Computed values

Task: estimate the r2SCAN+rVV10 result for the S_O defect near the amorphous HfO₂/1L WS₂ interface (3.0 Å from interface 1 in a-HfO₂, coordinated by 3 Hf) (remark: one site in one model; a metastable level in HSE06; includes a wider rearrangement of the stack; not converged with the cell's size; the same calculation in HSE06 missed its lab check).
Answer: defect level (+4/+3) above the valence band edge of monolayer WS₂ 1.40 eV and defect level (+2/+1) above the valence band edge of monolayer WS₂ 1.49 eV

Q: What does PBE0-D3(BJ) on r2SCAN+rVV10 geometries give for one N2 molecule in vitreous MgAl₂O₄ (remark: not checked against measurements; a learned potential made the glass; in some cells the gas is partly an ion, which semilocal DFT favours)?
A: The dissolution energy at the most favourable site (referenced to the free gas, negative for binding, 5-cell median) is 1.02 eV.

Q: What does HSE give for Fe on Si's site in 3C-SiC in F-43m (3C polytype, charge -1, spin 5/2, about Td symmetry)?
A: The net spin magnetization summed over all C sites is 0.79 electrons, the net spin magnetization summed over all Fe sites is 3.95 electrons and the net spin magnetization summed over all Si sites is 0.26 electrons.

Q: What does HSE give for Mn on Ti's site in anatase TiO2 in I41/amd (charge +1, spin 2, about Cs symmetry, nucleus: O with 3 Ti at 1.92 to 2.00 Å, 4.27 Å from the atom with the most spin, mean of 2 alike) (remark: a lower, rearranged state exists; a state with opposed spins is lower; the ground state is unsure)?
A: The isotropic part of the ¹⁷O hyperfine tensor is -2.04 MHz, the uniaxial hyperfine constant b of the oxygen-17 nucleus (A∥ = a + 2b) is -1.63 MHz, the ¹⁷O quadrupolar coupling constant CQ is -1.17 MHz, the asymmetry parameter η is 0.81, the net spin within the atom's Voronoi cell is 0.034 electrons and the s contribution to the site's PAW-sphere spin magnetisation is 0.001 electrons.

Q: What does r2SCAN ΔSCF on r2SCAN+rVV10 geometries give for a Cl atom (bonded to Al; Cl-Al 2.07 Å) of intact adsorbed AlCl3 on Si(100)-(2×1) with two F atoms per dimer, one at each end (θ = 0.85 nm⁻²) (remark: not checked against measurements; at best metastable, as a reacted form is lower)?
A: The Cl 2p3/2 core-electron binding energy shift (ΔCEBE) relative to Cl bound to Al in an isolated AlCl₃ molecule is -1.27 eV, the Cl 2p3/2 binding-energy shift excluding final-state relaxation, relative to Cl bound to Al in gaseous AlCl₃ is -0.16 eV and the final-state term of ΔBE(Cl 2p3/2) vs. gas-phase AlCl₃ (reference Cl bonded to Al) is -1.11 eV.

Q: What does r²SCAN give for a Zn atom (bonded to 4 O at 1.91 to 2.07 Å) in amorphous InGaZnO_x (In/Ga/Zn molar ratio 3/1/1) (non-defective cell, melt-quench realization 8) (remark: such values missed their lab check; a learned potential made the glass)?
A: The ⁶⁷Zn NMR quadrupolar coupling parameter C_Q is -23.9 MHz and the electric field gradient asymmetry parameter is 0.27.

Task: estimate the PBEsol ΔSCF on r2SCAN+rVV10 geometries result for a C atom (bonded to H and 2 C; one of 3 alike) of intact adsorbed pyridine on hydroxylated monoclinic HfO₂ (001) facet with 7.6 μ-OH groups per nm² (θ = 0.95 nm⁻²) (remark: its lab check passed, but had no case like this).
Answer: binding energy Eb of the carbon 1s level with respect to the vacuum level of the surface without adsorbates (calibrated to one measured line) 290.71 eV

Task: estimate the rev-vdW-DF2 result for the reaction Al(CH₃CH(CH₂)CH₃)3* + CuI* → Al(CH₃CH(CH₂)CH₃)3I* + Cu* on Al/Cu-terminated θ-CuAl₂(101) (remark: this method missed its lab check; only an estimate, as no saddle converged).
Answer: reaction barrier referenced to the separately adsorbed reactants 0.37 eV

Task: estimate the HISS result for B_Si–H complex near the SiO₂/Si(001) interface (model 2) (depth in a-SiO₂ = 0.6 Å, relative to interface 1) (remark: one site in one model; a metastable level in HSE06; the same calculation in HSE06 missed its lab check).
Answer: (+2/+1) charge transition level above the Si VBM 0.08 eV

Task: estimate the RPBE on rescaled rev-vdW-DF2 geometries result for Ni in place of one Mo atom in the top plane of the Mo(100) surface (remark: the same calculation in rev-vdW-DF2 missed its lab check on pure metals; reference state: run without spin, though it may be magnetic).
Answer: segregation energy ΔE_seg referenced to a like site 4.6 Å beneath the surface (negative values favour this site) -1.64 eV

Task: estimate the r2SCAN molecular dynamics result for a lattice F atom given an initial recoil energy in AlF₃ (α-AlF₃ structure, struck atom bonded to 2 Al, 176-atom cell, T = 0 K, recoil about 3° off [101̄0] and 49° off the nearest bond vector, passing 0.3 Å from the F atom 5.0 Å ahead) (remark: not checked against measurements; from the kinematics of one head-on collision with a free atom).
Answer: E_min of H ions to transfer Ed (any surviving defect) 148 eV, E_min of He ions to transfer Ed (any surviving defect) 49.4 eV, E_min of B ions to transfer Ed (any surviving defect) 30.7 eV, E_min of F ions to transfer Ed (any surviving defect) 28.4 eV, E_min of Ar ions to transfer Ed (any surviving defect) 32.5 eV and E_min of As ions to transfer Ed (any surviving defect) 44.0 eV

Task: estimate the r2SCAN on HSE06 geometries result for Tc on In's site in bixbyite In2O3 in Ia-3 (charge +3, spin 1/2, on the In site with 6 O at a mean 2.19 Å, about C2 symmetry, nucleus: In with 6 O at 2.10 to 2.39 Å, 3.92 Å from the atom with the most spin, mean of 2 alike) (remark: the sign means little, as η is near 1).
Answer: ¹¹⁵In nuclear quadrupole coupling constant -170 MHz